Calculated properties

Crystal & System & Method & Remark & d33 piezoelectric coefficient [pm/V] & d31 piezoelectric coefficient [pm/V] & d32 piezoelectric coefficient [pm/V] & d15 piezoelectric coefficient [pm/V] & d24 piezoelectric coefficient [pm/V] & Effective thin-film piezoelectric constant d33,f, clamped in plane, along c [pm/V] \\
\hline
magnesium-doped Hf$_{0.25}$Zr$_{0.75}$O$_{2}$ in the polar Pca2_1 phase, Mg on 6.25% of cation sites with compensating V_O on 3.12% of O sites & zero stress, single Zr$_{23}$Hf$_{7}$Mg$_{2}$O$_{62}$ SQS, single domain, axis 1 ∥ long axis, axis 3 ∥ P (fluorite reference) & r²SCAN & not checked against measurements & -0.5 & -1.5 & -2.4 & -0.7 & 9.5 & -1.74 \\